CCSD(T)//ωB97X-D3(BJ) run on Cl-loss channel forming TiCl(OH)2⁻ in DEA to gaseous TiCl2(OH)2 (remark: not checked against measurements; some of this molecule's thresholds have a large triples correction; a ground state's spin is unsure) finished: thermochemical threshold energy at 0 K = 3.54 eV
RPBE ΔSCF on r²SCAN+rVV10 geometries run on bare Cu(111), I atom (bonded to 3 Cu of the surface; one of 4 alike) of reacted SnI4 (split into I2Sn (on Cu) and 2 × I (on Cu)), coverage 1.14 per nm² (remark: its lab check passed, but had no case like this; other products may be lower) finished: core-level I 3d5/2 binding energy (from the Fermi level, calibrated to one measured line) = 619.50 eV
r2SCAN run on cubic ScAl3 in Pm-3m, no. 221, substrate-free layer, 1.88 nm thick, parallel to the (110) plane, 13 atomic layers, both faces Al-terminated, 300 K, current along [1-10] (remark: not checked against measurements) finished: ballistic conductance per width (Fermi level shifted by -0.2 eV) = 9.20 G₀/nm, ballistic conductance per width (Fermi level shifted by -0.1 eV) = 9.61 G₀/nm, ballistic conductance per width (Fermi level shifted by +0.1 eV) = 9.94 G₀/nm, ballistic conductance per width (Fermi level shifted by +0.2 eV) = 10.2 G₀/nm
r²SCAN with semicore states run on low-density a-InGaZnO4 model with ρ = 5.53 g·cm⁻³, O atom (bonded to 1 In and 2 Ga at 1.89 to 2.07 Å), defect-free, quenched sample 6 (remark: such values missed their lab check; a learned potential made the glass) finished: quadrupole coupling C_Q of ¹⁷O = 6.12 MHz
ωB97M-V//r²SCAN+rVV10 run on atomic I adsorbed on α-cristobalite SiO2(101) with 4.9 single silanols per nm², coverage 0.61 per nm² (remark: the same calculation in r2SCAN+rVV10 missed its lab check) finished: adsorption energy (negative if bound) = -0.24 eV, adsorption energy (against half a free I2 molecule) = 0.66 eV
r²SCAN ΔSCF on HSE06 geometries run on amorphous Al2O3 on amorphous InGaZnO4, Zn atom (bonded to 4 O at 1.93 to 2.09 Å; 2.1 Å from the defect's centre; 6.8 Å into the amorphous InGaZnO4 from the interface) at an O vacancy (charge +2; 6.4 Å into the amorphous InGaZnO4 from the interface) in a stack (remark: atoms' shifts narrowly missed their lab check; one small model of the interface; includes a wider rearrangement of the stack; atoms move off their sites; the defect has rebonded away from its first site) finished: core-level Zn 2p binding-energy shift (relative to the same atom without the defect) = 0.83 eV
ωB97M-V/SMD//B3LYP-D4 run on the aqueous oxidation of the Si-H bond of SiH(SiH3)2-H (a cluster model of silicon) by H2SO5, 3 further explicit waters, etchant at 1 mol/L, its parts already together, one-step oxidation (remark: this method missed its lab check; the change with temperature is unreliable; B3LYP-D4 and ωB97M-V disagree, so the saddle may be misplaced; probably too high, as this functional overestimates saddles with a long O-O bond) finished: Gibbs energy barrier at 80 °C (largest rise from the reactants or any minimum reached first) = 153.9 kJ/mol, log10 of the Eyring rate per bond in s⁻¹ (80 °C, 1 mol/L of preassociated etchant) = -9.9, Gibbs energy barrier at 130 °C (largest rise from the reactants or any minimum reached first) = 162.1 kJ/mol, log10 of the Eyring rate per bond in s⁻¹ (130 °C, 1 mol/L of preassociated etchant) = -8.1
HSE06 (partly with r²SCAN force constants) + T-matrix run on diamond cubic Si in Fd-3m, interstitial N, neutral, 1 unpaired electron (remark: not checked against measurements; leaves out scattering by the defect's spin or reorientation; from a small supercell, whose images affect the defect strongly) finished: resonant phonon-scattering frequency = 3.3 THz